First-principles data

Ag2ZrF7 (space group C2/c) | r2SCAN and HSE06 | ion-clamped dielectric constant 5.51 | ε_ion 10.0 | index of refraction 2.35 | birefringence δ 1.574 | below-gap reflectance 0.162 | electronic polarizability αe 17.2 Å³ per formula unit
Eu3(BO3)2 (space group C2/c) | hybrid DFT (HSE06) | ion-clamped dielectric constant 3.43 | index of refraction 1.85 | birefringence δ 0.122 | below-gap reflectance 0.089 | electronic polarizability αe 15.8 Å³ per formula unit
Ni2In-type CaF2 (space group P63/mmc) | DFT (r2SCAN) (remark: has imaginary modes) | ion-clamped dielectric constant 2.41 | index of refraction 1.55 | birefringence δ 0.059 | below-gap reflectance 0.047 | electronic polarizability αe 2.75 Å³ per formula unit | highest polar LO phonon frequency 542 cm⁻¹ [experiment: CaF2 (Fm-3m): size of the birefringence 0.0025 (evaporated film, from columnar microstructure, optic axis normal to film); CaF2 (cubic, Fm-3m): refractive index 1.4338 (single crystal, at 589 nm, 298 K); CaF2 (fluorite, Fm-3m): electronic permittivity 2.06 (above 10^12 Hz), zone-centre LO phonon 473 cm⁻¹]
gamma-eucryptite (LiAlSiO4) (space group Pc) | DFT (r2SCAN) | ion-clamped dielectric constant 2.46 | ε_ion 2.80 | index of refraction 1.57 | birefringence δ 0.010 | below-gap reflectance 0.049 | electronic polarizability αe 6.30 Å³ per formula unit [experiment: LiAlSiO4 (eucryptite): size of the birefringence 0.014 (at 589 nm); LiAlSiO4 (α-eucryptite): refractive index 1.572 (single crystal, at 589 nm, single value)]
Ca3Ga3SbSi2O14 (space group P321) | hybrid DFT (HSE06) | ion-clamped dielectric constant 3.03 | index of refraction 1.74 | birefringence δ 0.028 | below-gap reflectance 0.073 | electronic polarizability αe 27.3 Å³ per formula unit
YScO2Se (space group P21/m) | hybrid DFT (HSE06) | ion-clamped dielectric constant 5.03 | index of refraction 2.24 | birefringence δ 0.155 | below-gap reflectance 0.147 | electronic polarizability αe 11.8 Å³ per formula unit
SrMgFe(PO4)2 (space group P-1) | r2SCAN+U and HSE06 | ion-clamped dielectric constant 2.80 | ε_ion 6.77 | index of refraction 1.67 | birefringence δ 0.032 | below-gap reflectance 0.064 | electronic polarizability αe 13.9 Å³ per formula unit
SrS2O7 (space group P-1) | hybrid DFT (HSE06) | ion-clamped dielectric constant 1.98 | index of refraction 1.41 | birefringence δ 0.022 | below-gap reflectance 0.029 | electronic polarizability αe 11.1 Å³ per formula unit
Tl2SnAs2S6 (space group P-3) | r2SCAN and r2SCAN+rVV10 | ion-clamped dielectric constant 7.73 | ε_ion 9.27 | index of refraction 2.78 | birefringence δ 0.268 | below-gap reflectance 0.222 | electronic polarizability αe 45.7 Å³ per formula unit
Ga(NH3)F3 (space group Aem2) | hybrid DFT (HSE06) | ion-clamped dielectric constant 2.23 | index of refraction 1.49 | birefringence δ 0.008 | below-gap reflectance 0.039 | electronic polarizability αe 4.87 Å³ per formula unit
SrB2S4 (space group P21/c) | hybrid DFT (HSE06) | ion-clamped dielectric constant 4.68 | index of refraction 2.16 | birefringence δ 0.129 | below-gap reflectance 0.135 | electronic polarizability αe 17.5 Å³ per formula unit
AgScP2O7 (space group C2) | hybrid DFT (HSE06) | ion-clamped dielectric constant 3.06 | index of refraction 1.75 | birefringence δ 0.025 | below-gap reflectance 0.074 | electronic polarizability αe 12.9 Å³ per formula unit
K2Cu3(SeO3)4 (space group P-1) | hybrid DFT (HSE06) | ion-clamped dielectric constant 3.21 | index of refraction 1.79 | birefringence δ 0.158 | below-gap reflectance 0.080 | electronic polarizability αe 31.3 Å³ per formula unit
GaP3O9 (space group P21/c) | DFT (r2SCAN) | ion-clamped dielectric constant 2.28 | ε_ion 2.35 | index of refraction 1.51 | birefringence δ 0.014 | below-gap reflectance 0.041 | electronic polarizability αe 13.5 Å³ per formula unit
BaCa2(CO3)2F2 (space group Cmcm) | hybrid DFT (HSE06) | ion-clamped dielectric constant 2.49 | index of refraction 1.58 | birefringence δ 0.107 | below-gap reflectance 0.050 | electronic polarizability αe 13.6 Å³ per formula unit [experiment: refractive index 1.612 (podlesnoite, at 589 nm, middle principal value)]
NaBa3TaO6 (space group R-3c) | DFT (r2SCAN) | ion-clamped dielectric constant 3.87 | ε_ion 16.0 | index of refraction 1.97 | birefringence δ 0.055 | below-gap reflectance 0.106 | electronic polarizability αe 21.3 Å³ per formula unit
Rb3BP2 (space group C2/c) | hybrid DFT (HSE06) | ion-clamped dielectric constant 4.00 | index of refraction 2.00 | birefringence δ 0.420 | below-gap reflectance 0.111 | electronic polarizability αe 22.8 Å³ per formula unit
triclinic ZnMoO4 | hybrid DFT (HSE06) | ion-clamped dielectric constant 3.34 | index of refraction 1.83 | birefringence δ 0.053 | below-gap reflectance 0.086 | electronic polarizability αe 9.01 Å³ per formula unit
KVO2(SO4) (space group P212121) | hybrid DFT (HSE06) | ion-clamped dielectric constant 2.98 | index of refraction 1.73 | birefringence δ 0.112 | below-gap reflectance 0.071 | electronic polarizability αe 11.9 Å³ per formula unit
AgBC4N4 (space group P-43m) | hybrid DFT (HSE06) | ion-clamped dielectric constant 2.31 | index of refraction 1.52 | birefringence δ 0.000 | below-gap reflectance 0.043 | electronic polarizability αe 13.8 Å³ per formula unit
Cd2ZnSe2S (space group Cmc21) | r2SCAN and r2SCAN+rVV10 | ion-clamped dielectric constant 6.06 | ε_ion 3.34 | index of refraction 2.46 | birefringence δ 0.018 | below-gap reflectance 0.178 | electronic polarizability αe 22.5 Å³ per formula unit
Mg5SeS4 (space group I4/mmm) | hybrid DFT (HSE06) | ion-clamped dielectric constant 5.12 | index of refraction 2.26 | birefringence δ 0.005 | below-gap reflectance 0.150 | electronic polarizability αe 25.1 Å³ per formula unit
Yb(OH)2Cl (space group P21/m) | hybrid DFT (HSE06) | ion-clamped dielectric constant 3.29 | index of refraction 1.81 | birefringence δ 0.073 | below-gap reflectance 0.084 | electronic polarizability αe 7.00 Å³ per formula unit
Ba3Co3(TeO6)(PO4)2 (space group P321) | r2SCAN+U and HSE06 | ion-clamped dielectric constant 3.14 | ε_ion 7.91 | index of refraction 1.77 | birefringence δ 0.042 | below-gap reflectance 0.077 | electronic polarizability αe 33.0 Å³ per formula unit